First-principles data

Crystal & Space group & System & Method & Remark & Result \\
\hline
Ni5Cu & P-6m2 & - & GAM & doubtful: it includes the strain energy of another functional's geometry & formation enthalpy 0.05 eV atom⁻¹ \\
ordered Hg0.8Zn0.2Se0.2Te0.8 & No. 119 & - & r2SCAN & - & formation enthalpy -0.27 eV atom⁻¹ \\
Yb2NiPdSb2 & No. 115 & at the lattice parameters of Yb2PdPtSb2 & HSEsol & - & computed band-gap energy 0.00 eV \\
orthorhombic TaNi3 & - & -1% biaxial strain parallel to (001) & PBEsol & - & computed band-gap energy 0.00 eV \\
CaZn2O3 & No. 119 & - & HSE06@PBE & - & computed Eg^dir 3.240 eV \\
WCr2PtC & P4/mmm & +1% biaxial strain in the (001) plane, other dimensions held & rMGGAC & - & net magnetization 0.00 μB/atom \\
ordered Zn0.5Hg0.5S0.5Se0.5 & No. 10 & - & PET-OMAD-S (machine-learned potential) & - & V/N 19.5 A^3/atom \\
PbCu3InS4 & No. 40 & - & PBEsol & - & V/N 19.7 A^3/atom \\
Gd2Co2B3C & No. 1 & at 3 GPa & PBEsol & - & V/N 12.7 A^3/atom \\
Zr2MnIn & No. 123 & - & vdW-DF2 & - & formation enthalpy -0.16 eV atom⁻¹ \\
B4NP2As & No. 156 & - & WC & - & formation enthalpy -0.21 eV atom⁻¹ \\
Pd2ZrPb3 & Fmm2 & - & PBEsol & - & wavenumber of the lowest-lying optical phonon at the Brillouin zone centre (negative if imaginary) 51.22 cm-1 \\
Ti5Co6Ni & No. 71 & - & EAM (force field) & doubtful: it relaxed to a cell whose proportions differ from the given one's by over 8% & bulk modulus B 142 GPa \\
Mg4Zn3CdS8 & C2 & - & r2SCAN & - & CBM effective mass 0.24 m_0 \\
Al4As3Sb & I212121 & - & PBEsol & - & bulk modulus B 66 GPa \\
ordered Cd0.6Zn0.4S0.6Te0.4 & No. 119 & - & Stillinger-Weber (force field) & - & C44 36.87 GPa; Poisson's ratio (Voigt–Reuss–Hill average) 0.291; vL (polycrystal) 4.515 km/s; aggregate shear-wave velocity VS 2.450 km/s; θD from elastic constants 274.4 K \\